Relaxed structures from a DFT study of interstitial Li at the Ga core of the 90° Shockley partial in GaP (F-43m)

They can include metastable forms and reference structures, such as a clean host or a free molecule. Learned potentials proposed many of the starting structures, and made any amorphous part.

The defect in the dipole's cell (Ga288LiP288, net moment 1 μB), relaxed in r2SCAN:
577
Lattice="18.8726 -18.9398 0.0166 21.1277 18.9398 -0.0294 0 0 15.4207" pbc="T T T"
P 19.645 -16.175 0.025
Ga 21.844 -15.374 0.022
P 15.073 -13.012 0.02
P 21.75 -13.012 0.012
Ga 17.304 -12.223 0.018
P 10.558 -9.858 0.027
P 17.277 -9.856 0.013
Ga 12.801 -9.058 0.006
Ga 19.508 -9.071 0.008
P 19.546 -6.706 0.006
Ga 28.379 -5.961 0.01
Ga 8.258 -5.891 0.024
Ga 15.106 -5.912 0.006
Ga 21.775 -5.914 -0.001
P 28.442 -3.595 0
P 34.831 -3.64 -0.005
P 8.151 -3.528 0.019
P 15.24 -3.548 0.011
Ga 3.653 -2.756 0.026
Ga 17.51 -2.757 0.001
P 17.842 -0.406 0.006
Ga 1.071 0.402 0.046
Ga 7.56 0.412 0.042
P 34.084 2.713 0.015
P 20.341 2.765 -0.007
P 13.821 2.898 -0.009
Ga 16.017 3.619 0.002
Ga 22.585 3.565 -0.013
Ga 36.308 3.562 0.002
P 22.686 5.925 -0.005
P 29.434 5.862 0.027
P 16.076 5.957 0.002
Ga 18.283 6.73 -0.004
Ga 24.928 6.703 -0.001
Ga 31.68 6.685 0.004
P 18.295 9.081 0.001
P 24.956 9.07 -0.001
Ga 13.878 9.82 0.019
Ga 20.507 9.87 -0.004
Ga 27.192 9.859 0.01
P 20.464 12.228 -0.003
P 27.16 12.23 -0.002
Ga 16.048 12.954 -0.007
Ga 22.678 13.018 -0.005
P 22.568 15.377 -0.008
Ga 18.124 16.153 -0.01
P 3.312 -0.401 0.087
Ga 29.427 3.469 0.069
P 13.851 12.163 0.056
Ga 30.666 -2.89 0.198
Ga 13.441 0.613 0.274
P 31.268 -0.598 0.717
Ga 11.162 0.579 1.292
P 33.318 -0.594 1.662
P 11.77 -3.437 1.803
P 27.691 -0.462 1.833
Ga 23.415 0.407 1.846
P 10.561 2.826 1.817
P 18.427 -13.012 1.944
P 25.042 -12.979 1.914
Ga 13.912 -12.257 1.948
Ga 20.643 -12.224 1.938
P 13.909 -9.867 1.941
P 20.612 -9.863 1.933
P 27.218 -9.86 1.912
Ga 16.154 -9.074 1.942
Ga 22.826 -9.069 1.93
Ga 29.44 -9.14 1.923
P 29.431 -6.808 1.926
P 16.197 -6.699 1.946
P 22.856 -6.711 1.925
P 9.448 -6.634 1.946
Ga 18.444 -5.916 1.935
Ga 25.074 -5.938 1.919
Ga 11.707 -5.827 1.886
P 25.165 -3.576 1.91
P 18.574 -3.549 1.939
Ga 33.749 -2.915 1.936
Ga 27.38 -2.823 1.917
Ga 14.124 -2.7 1.91
Ga 20.823 -2.747 1.919
P 21.148 -0.393 1.902
Ga 37.75 0.408 1.921
P 4.073 2.764 1.929
P 17.049 2.767 1.927
P 23.702 2.76 1.903
Ga 32.839 3.427 1.937
Ga 25.986 3.519 1.908
Ga 6.238 3.615 1.897
Ga 19.266 3.565 1.925
Ga 12.721 3.678 1.902
P 32.792 5.836 1.926
P 19.363 5.924 1.925
P 26.058 5.895 1.92
P 12.767 6.001 1.921
Ga 8.367 6.744 1.874
Ga 14.983 6.724 1.93
Ga 21.585 6.719 1.925
P 14.985 9.063 1.944
P 21.614 9.081 1.927
P 28.335 9.065 1.938
Ga 17.187 9.853 1.932
Ga 23.841 9.872 1.927
P 17.144 12.205 1.935
P 23.811 12.238 1.926
Ga 19.343 13.005 1.926
Ga 26.038 13.042 1.931
P 19.229 15.363 1.921
Ga 21.421 16.169 1.917
P 21.108 18.53 1.923
P 16.323 -16.17 1.951
Ga 18.538 -15.371 1.952
Ga 9.439 -9.033 1.958
Ga 31.627 -6.056 2.028
P 4.822 -3.532 1.959
Ga 7.048 -2.685 1.994
P 14.654 -0.386 1.996
Ga 4.454 0.41 1.993
Ga 16.85 0.407 1.957
P 30.488 2.652 2.05
Ga 28.314 6.672 1.959
P 31.585 -3.721 2.147
P 6.745 -0.328 2.101
Ga 29.849 0.356 2.326
P 11.324 -0.354 3.519
Ga 26.603 0.376 3.728
Ga 26.115 -9.114 3.844
P 26.114 -6.775 3.847
P 12.813 -6.635 3.843
P 28.324 -3.774 3.831
P 21.89 -3.556 3.844
Ga 24.116 -2.768 3.834
Ga 10.748 -2.646 3.781
P 24.392 -0.41 3.809
P 36.591 -0.414 3.785
Ga 34.288 0.377 3.763
P 34.047 2.733 3.848
P 13.749 2.769 3.814
P 20.354 2.764 3.847
P 7.286 2.887 3.839
Ga 36.293 3.547 3.839
Ga 15.957 3.553 3.849
Ga 22.598 3.559 3.837
Ga 9.482 3.655 3.769
P 22.699 5.925 3.845
P 9.47 5.992 3.79
Ga 11.673 6.747 3.847
Ga 24.942 6.711 3.847
P 24.978 9.087 3.85
P 22.548 15.37 3.845
Ga 18.112 16.17 3.84
P 19.648 -16.176 3.877
Ga 21.851 -15.378 3.875
P 15.065 -13.026 3.872
P 21.744 -13.021 3.865
Ga 17.298 -12.233 3.869
Ga 23.946 -12.228 3.856
P 10.558 -9.868 3.878
P 17.276 -9.866 3.865
P 23.906 -9.877 3.854
Ga 19.505 -9.078 3.86
Ga 12.792 -9.031 3.862
P 19.546 -6.714 3.857
Ga 28.335 -6.092 3.852
Ga 15.08 -5.877 3.869
Ga 21.771 -5.918 3.851
Ga 8.334 -5.776 3.88
P 34.824 -3.61 3.891
P 15.18 -3.504 3.877
P 8.356 -3.36 3.882
Ga 3.627 -2.765 3.875
Ga 17.474 -2.737 3.863
P 3.3 -0.406 3.871
P 17.836 -0.39 3.914
Ga 1.067 0.402 3.858
Ga 13.529 0.395 3.896
Ga 20.092 0.407 3.861
P 27.077 2.71 3.86
P 16.048 5.912 3.857
P 29.426 5.859 3.911
Ga 18.26 6.703 3.853
Ga 31.679 6.672 3.861
P 11.665 9.078 3.851
P 18.283 9.061 3.857
Ga 13.885 9.808 3.879
Ga 20.494 9.859 3.854
Ga 27.219 9.897 3.86
P 13.864 12.14 3.917
P 20.453 12.219 3.854
P 27.219 12.288 3.852
Ga 16.041 12.974 3.869
Ga 22.666 13.011 3.85
Ga 29.405 3.469 3.971
Ga 30.443 -2.925 4.071
Ga 7.731 0.583 4.102
P 29.864 -0.616 4.563
Ga 9.951 0.581 5.161
P 27.806 -0.618 5.486
Ga 27.336 -2.925 5.744
P 33.392 -0.448 5.737
Ga 37.711 0.397 5.733
P 10.528 2.824 5.68
Ga 12.727 3.584 5.747
Ga 8.372 6.73 5.734
P 21.109 18.54 5.748
P 16.296 -16.178 5.8
Ga 18.52 -15.384 5.8
P 18.416 -13.022 5.798
P 25.039 -12.982 5.794
Ga 13.943 -12.22 5.8
Ga 20.634 -12.234 5.793
P 20.602 -9.872 5.789
P 27.219 -9.867 5.771
P 13.924 -9.843 5.786
Ga 16.165 -9.064 5.79
Ga 22.815 -9.08 5.779
Ga 29.433 -9.121 5.795
Ga 9.44 -9.036 5.806
P 29.423 -6.788 5.801
P 16.206 -6.696 5.783
P 22.84 -6.725 5.779
P 9.449 -6.637 5.803
Ga 25.057 -5.966 5.775
Ga 18.451 -5.915 5.784
Ga 11.704 -5.821 5.787
P 4.8 -3.557 5.791
P 18.58 -3.554 5.778
P 25.124 -3.613 5.767
P 11.759 -3.427 5.786
Ga 20.828 -2.753 5.775
Ga 33.707 -2.808 5.806
Ga 7.014 -2.699 5.789
Ga 14.081 -2.678 5.825
P 21.157 -0.401 5.781
Ga 4.292 0.4 5.826
Ga 16.689 0.41 5.831
Ga 23.388 0.415 5.757
P 4.066 2.767 5.788
P 17.028 2.761 5.78
P 23.686 2.767 5.772
Ga 25.954 3.545 5.766
Ga 32.916 3.532 5.814
Ga 6.242 3.613 5.787
Ga 19.257 3.552 5.772
P 12.755 5.936 5.761
P 19.359 5.915 5.777
P 26.048 5.913 5.781
P 32.84 5.905 5.788
Ga 14.965 6.703 5.786
Ga 21.584 6.708 5.773
Ga 28.302 6.694 5.818
P 14.978 9.049 5.805
P 21.612 9.071 5.778
P 28.331 9.079 5.794
Ga 17.182 9.844 5.785
Ga 23.838 9.86 5.777
P 17.144 12.196 5.79
P 23.802 12.224 5.774
Ga 19.338 13.014 5.779
Ga 26.027 13.024 5.773
P 19.223 15.375 5.773
Ga 21.418 16.177 5.77
Ga 31.628 -6.039 5.853
P 31.585 -3.707 5.926
P 6.482 -0.383 5.854
P 14.392 -0.326 5.944
P 30.675 2.707 5.901
Ga 31.203 0.395 6.187
P 9.796 -0.372 7.375
Ga 10.397 -2.666 7.619
P 24.547 -0.41 7.619
Ga 26.861 0.377 7.562
Ga 9.494 3.632 7.62
P 19.637 -16.178 7.729
Ga 21.838 -15.379 7.725
P 15.07 -13.016 7.731
P 21.744 -13.017 7.72
Ga 17.3 -12.226 7.728
Ga 23.938 -12.193 7.708
P 10.559 -9.862 7.737
P 17.275 -9.858 7.722
P 23.913 -9.846 7.708
Ga 12.8 -9.054 7.718
Ga 19.505 -9.073 7.718
Ga 26.128 -9.084 7.697
P 12.84 -6.672 7.695
P 19.543 -6.708 7.715
P 26.141 -6.737 7.705
Ga 28.354 -5.987 7.722
Ga 8.262 -5.88 7.729
Ga 15.1 -5.904 7.713
Ga 21.772 -5.916 7.709
P 21.896 -3.551 7.704
P 28.394 -3.639 7.707
P 34.808 -3.615 7.724
P 8.174 -3.517 7.726
P 15.229 -3.541 7.706
Ga 3.65 -2.756 7.729
Ga 17.5 -2.754 7.709
Ga 24.128 -2.757 7.694
P 17.838 -0.405 7.708
P 36.714 -0.415 7.689
Ga 34.476 0.346 7.679
Ga 1.048 0.398 7.733
Ga 20.072 0.408 7.69
P 27.118 2.727 7.666
P 34.073 2.71 7.725
P 7.334 2.78 7.693
P 20.341 2.762 7.702
P 13.819 2.892 7.701
Ga 16.012 3.617 7.707
Ga 22.585 3.562 7.698
Ga 36.294 3.556 7.713
P 22.687 5.923 7.705
P 29.434 5.86 7.741
P 9.465 5.97 7.657
P 16.076 5.956 7.713
Ga 11.675 6.718 7.685
Ga 18.282 6.73 7.706
Ga 24.929 6.701 7.71
Ga 31.681 6.679 7.721
P 11.669 9.053 7.695
P 18.295 9.081 7.712
P 24.958 9.069 7.71
Ga 13.875 9.827 7.732
Ga 20.505 9.872 7.705
Ga 27.193 9.861 7.722
P 20.462 12.231 7.704
P 27.164 12.232 7.708
Ga 16.034 12.978 7.711
Ga 22.676 13.02 7.702
P 22.564 15.38 7.696
Ga 18.104 16.162 7.703
P 3.296 -0.402 7.778
Ga 7.592 0.4 7.752
Ga 29.427 3.466 7.787
P 13.843 12.17 7.771
Ga 30.591 -2.883 7.881
Ga 13.408 0.595 7.94
P 31.097 -0.638 8.29
Ga 11.178 0.607 8.98
P 11.771 -3.425 9.502
P 33.331 -0.507 9.527
P 10.554 2.836 9.536
P 25.039 -12.977 9.621
Ga 20.642 -12.226 9.647
P 20.61 -9.865 9.643
P 27.219 -9.859 9.621
Ga 22.823 -9.071 9.639
Ga 29.441 -9.134 9.634
P 29.432 -6.803 9.637
P 22.852 -6.714 9.637
Ga 18.445 -5.917 9.645
Ga 25.068 -5.942 9.631
Ga 11.706 -5.818 9.589
P 25.157 -3.582 9.625
P 18.576 -3.55 9.643
Ga 27.371 -2.829 9.629
Ga 14.123 -2.703 9.61
Ga 20.826 -2.748 9.629
P 27.669 -0.468 9.571
P 21.151 -0.395 9.61
Ga 23.419 0.404 9.557
Ga 37.758 0.403 9.626
P 4.066 2.765 9.634
P 17.048 2.766 9.633
P 23.704 2.758 9.614
Ga 25.988 3.516 9.62
Ga 6.231 3.619 9.592
Ga 19.265 3.563 9.632
Ga 12.717 3.68 9.602
P 32.795 5.827 9.641
P 19.363 5.923 9.634
P 26.059 5.893 9.63
P 12.767 6.003 9.632
Ga 8.366 6.745 9.578
Ga 14.982 6.728 9.639
Ga 21.585 6.719 9.633
P 21.614 9.082 9.634
P 28.336 9.063 9.65
Ga 17.186 9.858 9.639
Ga 23.84 9.873 9.635
P 17.143 12.209 9.64
P 23.809 12.239 9.633
Ga 19.341 13.01 9.633
Ga 26.037 13.042 9.637
P 19.229 15.365 9.624
Ga 21.42 16.169 9.621
P 21.115 18.53 9.623
P 16.319 -16.174 9.66
Ga 18.532 -15.374 9.658
P 18.426 -13.014 9.652
Ga 13.911 -12.259 9.661
P 13.909 -9.867 9.651
Ga 16.154 -9.075 9.651
Ga 9.44 -9.032 9.666
P 16.197 -6.7 9.65
P 9.449 -6.632 9.653
Ga 31.622 -6.017 9.737
P 4.82 -3.532 9.664
Ga 33.74 -2.812 9.662
Ga 7.049 -2.689 9.687
P 14.648 -0.39 9.681
Ga 4.433 0.409 9.688
Ga 16.846 0.405 9.657
Ga 32.851 3.41 9.662
Ga 28.317 6.668 9.673
P 14.984 9.068 9.654
P 31.582 -3.684 9.833
P 6.72 -0.333 9.791
P 30.498 2.634 9.757
Ga 29.85 0.331 9.996
P 11.308 -0.34 11.255
Ga 34.426 0.374 11.439
P 12.815 -6.631 11.548
P 28.332 -3.767 11.544
Ga 24.117 -2.769 11.55
Ga 10.732 -2.657 11.471
P 24.385 -0.411 11.528
P 36.701 -0.409 11.548
Ga 26.592 0.379 11.451
P 13.75 2.777 11.522
P 7.271 2.906 11.545
Ga 22.6 3.56 11.546
Ga 9.471 3.672 11.475
P 9.466 6.005 11.502
P 19.646 -16.176 11.585
Ga 21.847 -15.376 11.582
P 15.075 -13.02 11.583
P 21.744 -13.02 11.575
Ga 17.305 -12.229 11.579
Ga 23.945 -12.226 11.564
P 10.559 -9.868 11.588
P 17.28 -9.863 11.575
P 23.908 -9.875 11.564
Ga 19.508 -9.077 11.571
Ga 26.116 -9.111 11.553
Ga 12.792 -9.032 11.571
P 26.117 -6.772 11.558
P 19.547 -6.713 11.568
Ga 28.337 -6.085 11.561
Ga 15.086 -5.887 11.577
Ga 21.772 -5.917 11.563
Ga 8.333 -5.779 11.584
P 21.891 -3.557 11.557
P 34.84 -3.604 11.58
P 15.195 -3.514 11.569
P 8.348 -3.36 11.588
Ga 3.627 -2.765 11.58
Ga 17.488 -2.741 11.57
P 3.3 -0.405 11.578
P 17.84 -0.392 11.613
Ga 1.07 0.402 11.563
Ga 13.559 0.41 11.574
Ga 20.098 0.409 11.566
P 27.079 2.709 11.573
P 34.073 2.729 11.573
P 20.355 2.765 11.555
Ga 15.962 3.558 11.552
Ga 36.302 3.553 11.555
P 29.431 5.847 11.623
P 16.048 5.914 11.565
P 22.7 5.926 11.554
Ga 18.262 6.704 11.56
Ga 24.942 6.713 11.555
Ga 31.682 6.669 11.57
Ga 11.674 6.751 11.556
P 11.667 9.083 11.562
P 18.284 9.06 11.562
P 24.978 9.089 11.559
Ga 13.885 9.821 11.587
Ga 20.495 9.86 11.562
Ga 27.219 9.898 11.569
P 13.866 12.155 11.62
P 20.454 12.219 11.56
P 27.217 12.289 11.56
Ga 16.046 12.985 11.573
Ga 22.667 13.011 11.558
P 22.549 15.37 11.551
Ga 18.132 16.175 11.555
Ga 29.416 3.449 11.676
Ga 30.454 -2.916 11.77
Ga 7.648 0.597 11.784
P 29.894 -0.61 12.304
Ga 9.848 0.636 12.82
P 27.82 -0.605 13.2
P 33.469 -0.45 13.406
P 10.515 2.835 13.389
Ga 8.371 6.739 13.447
P 16.312 -16.175 13.517
Ga 18.53 -15.378 13.515
P 18.423 -13.016 13.51
P 25.038 -12.974 13.506
Ga 13.948 -12.218 13.508
Ga 20.64 -12.229 13.505
P 20.607 -9.868 13.501
P 27.222 -9.858 13.482
P 13.926 -9.841 13.495
Ga 16.169 -9.065 13.501
Ga 22.821 -9.076 13.491
Ga 29.437 -9.112 13.506
Ga 9.441 -9.037 13.514
P 29.433 -6.777 13.51
P 16.209 -6.698 13.494
P 22.847 -6.72 13.491
P 9.447 -6.634 13.513
Ga 25.065 -5.96 13.486
Ga 18.454 -5.917 13.495
Ga 11.709 -5.848 13.502
P 4.795 -3.557 13.502
P 18.584 -3.555 13.49
P 25.139 -3.607 13.482
P 11.763 -3.426 13.497
Ga 27.353 -2.91 13.454
Ga 20.831 -2.752 13.486
Ga 33.742 -2.814 13.496
Ga 7.007 -2.701 13.494
Ga 14.143 -2.715 13.528
P 21.151 -0.399 13.492
Ga 4.276 0.402 13.54
Ga 16.744 0.427 13.538
Ga 23.38 0.419 13.469
Ga 37.791 0.405 13.461
P 4.06 2.769 13.5
P 17.032 2.774 13.489
P 23.685 2.77 13.482
Ga 32.936 3.539 13.516
Ga 6.233 3.622 13.499
Ga 12.725 3.581 13.456
Ga 19.265 3.557 13.481
Ga 25.954 3.55 13.473
P 12.753 5.933 13.471
P 19.36 5.919 13.487
P 26.047 5.917 13.49
P 32.844 5.91 13.499
Ga 14.964 6.702 13.494
Ga 21.585 6.711 13.482
Ga 28.304 6.692 13.523
P 14.978 9.049 13.51
P 21.611 9.073 13.487
P 28.331 9.079 13.503
Ga 17.185 9.839 13.491
Ga 23.838 9.86 13.486
P 17.152 12.189 13.49
P 23.801 12.224 13.484
Ga 19.346 13.008 13.49
Ga 26.026 13.023 13.483
P 19.239 15.366 13.483
Ga 21.432 16.175 13.485
P 21.163 18.54 13.481
Ga 31.639 -6.029 13.562
P 31.609 -3.69 13.631
P 6.466 -0.385 13.565
P 14.43 -0.33 13.649
P 30.698 2.696 13.62
Li 11.935 -0.781 13.768
Ga 31.315 0.395 13.892
P 9.778 -0.384 15.082
P 24.541 -0.406 15.328
Ga 26.851 0.386 15.261
Ga 34.539 0.366 15.305
Ga 9.491 3.637 15.337
Ga 23.943 -12.186 15.423
P 23.922 -9.837 15.42
Ga 26.138 -9.07 15.409
P 12.844 -6.675 15.411
P 26.16 -6.717 15.416
P 21.898 -3.549 15.415
Ga 24.13 -2.754 15.402
Ga 10.367 -2.711 15.372
P 36.752 -0.419 15.396
Ga 20.075 0.411 15.403
P 27.116 2.733 15.373
P 7.331 2.788 15.404
P 9.463 5.974 15.369
Ga 11.675 6.717 15.396
P 11.67 9.052 15.404
